First-principles data

ZnMgS₂ [#115] was studied in hybrid DFT (HSE06) (remark: doubtful: it includes the strain energy of another functional's geometry), where its mixing energy relative to ZnS and MgS in the F4̄3m structure equals 9.597 meV/atom.